At the HSE06-D3(BJ)//r2SCAN+rVV10 level, the reaction O-H* + SiCl4 → O-SiCl3* + HCl (first ligand exchange) on hydroxylated wurtzite ZnO(0001) bearing 5.6 bridging OH groups per nm² (A_cell = 1.08 nm²) (remark: not checked against measurements; the polar slab has an unscreened field) shows an adsorption energy before reaction (negative if bound) of -2.02 eV and a reaction energy (from the separated reactants to the separated products, at the best site found) of -1.42 eV.

According to DFT-r2SCAN, the complex formed by a vacancy on the oxygen sublattice and lutetium incorporated on the hafnium sublattice (V_O–Lu_Hf) in monoclinic HfO2 (P2_1/c) (O site, CN = 3 (Hf), d_avg = 2.08 Å, M = 0 μB (q = -1), 1 μB (q = -2)) (remark: the pair isn't bound at some charges; one charge would lose its carrier to a band) has a mass-weighted displacement ΔQ between the charge states (-1/-2) of 1.94 amu^½ Å and a largest displacement of an atom between the charge states (-1/-2) of 0.11 Å.

At the HSE06 on r2SCAN geometries level, an O atom (bonded to 4 Ga; 3.58 Å from the defect) at interstitial H (charge -1; as a hydroxyl; nearest metals Ga at 2.4 Å, Ga at 2.5 Å, Ga at 2.8 Å, Ga at 3.0 Å and Ga at 3.2 Å) in a-Ga-Zn-O (cation ratio Ga:Zn = 5:1) (remark: such values missed their lab check; a learned potential made the glass; metals trap two of the electrons; includes a lasting rearrangement of the glass) shows a quadrupole coupling C_Q of ¹⁷O of -1.71 MHz.

According to ωB97M-V/SMD//B3LYP-D4, the wet chemical oxidation of the Si-Si bond in silicon (cluster model SiH(SiH3)2-SiH3) by aqueous HO2⁻ (extra explicit H2O: 4, etchant: 1 mol/L, reaction type: multistep oxidation) (remark: this method missed its lab check) has a gas-phase electronic part of the Gibbs energy barrier at 25 °C of -79.1 kJ/mol, a continuum solvation part of the Gibbs energy barrier at 25 °C of 76.7 kJ/mol, a zero-point part of the Gibbs energy barrier at 25 °C of 3.8 kJ/mol, a thermal enthalpy part of the Gibbs energy barrier at 25 °C of 2.6 kJ/mol and an entropic (-TΔS) part of the Gibbs energy barrier at 25 °C of 47.3 kJ/mol.

At the PBEsol ΔSCF on r2SCAN+rVV10 geometries level, a Si atom (bonded to 3 H and N) of intact adsorbed SiH3(NiPr2) on pristine β-Si3N4(0001) (adsorbed at an areal density of 0.67/nm²) (remark: not checked against measurements; the surface is metastable, as it has a lower form; at best metastable, as a reacted form is lower) shows a core-level Si 2p3/2 binding-energy shift (relative to Si bonded to 3 H and N in gaseous SiH3(NiPr2)) of 1.09 eV.

At the RPBE on rescaled PBEsol geometries level, the A step (close-packed, with a square microfacet) on the (111) surface of Co (Fm-3m) (unreconstructed, one layer high, from the vicinal (223) surface with terraces 9.9 Å wide) (remark: the same calculation in r2SCAN+rVV10 missed its lab check) shows a step formation energy per period of 420 meV and a step formation energy per length of 167.3 meV/Å.

At the optB88-vdW on rev-vdW-DF2 geometries level, an ordered monolayer of the amine C12H27N (R-NH2 → RNH2*, R = dodecyl) on clean nickel (111) surface (grafting density 4.81 molecules/nm², 1 per simulation cell) (remark: not checked against measurements; uncertain by about 0.2 μB) shows a change in the ferromagnetic slab's spin moment on coating of -0.2 μB per molecule.

At the PBEsol on HSE06 geometries level, a Tc-for-Ga substitution in β-Ga₂O₃ (charge +1, spin 3/2, on the Ga site with 6 O at a mean 2.00 Å, about Cs symmetry, nucleus: Ga with 6 O at 1.91 to 2.13 Å, 3.14 Å from the atom with the most spin, mean of 2 alike) (remark: the isotropic part lacks core polarization) shows an isotropic ⁶⁹Ga hyperfine coupling a of 37.2 MHz and an axial ⁶⁹Ga hyperfine coupling b (A∥ = a + 2b) of 1.16 MHz.

According to RPBE on rescaled r2SCAN geometries, interstitial F in NiSi2 (Fm-3m) (under 1 bar of F2, if no compound forms) (remark: not checked against measurements) has a log10 of the solubility in F atoms per host atom (100 °C) of -3.9, a log10 of the solubility in F atoms per host atom (400 °C) of -4.1 and a log10 of the solubility in F atoms per host atom (800 °C) of -4.0.

At the HSE06-D3//r2SCAN+rVV10 level, pyridine adsorbed on chlorinated α-Al2O3(0001), with 5.1 terminal Cl and 5.1 bridging OH per nm² (coverage 0.73 per nm², reacted: C5H6N (with H from the surface, unbound)) (remark: not checked against measurements; other products may be lower) shows a reactive adsorption energy from the gas (negative if exothermic) of -1.81 eV.

According to rev-vdW-DF2, the band of the O-H stretch of hydrogen-bonded OH bonded to Si (one mode per cell) at the reacting site before the step O-MoOCl3* + NH3 → O-MoOCl2(NH2)* + HCl (earlier: MoOCl4 binds at O-H and loses Cl as HCl) on low-cristobalite SiO2(101) (single-silanol coverage: 4.9 nm⁻²) (1.6 nm² per periodic cell) (remark: such values missed their lab check in r2SCAN+rVV10) has a harmonic wavenumber of 3521 cm-1.

At the HSE06 on r2SCAN geometries level, a Ga atom (bonded to 4 O; 3.98 Å from the defect) at interstitial H (charge +1; as a hydroxyl; nearest metals In at 2.7 Å, In at 2.8 Å, Zn at 2.9 Å, Zn at 2.9 Å and Ga at 3.1 Å) in amorphous 1:1:2 indium-gallium-zinc oxide (remark: such values missed their lab check; a learned potential made the glass) shows a quadrupole coupling C_Q of ⁷¹Ga of -13.0 MHz.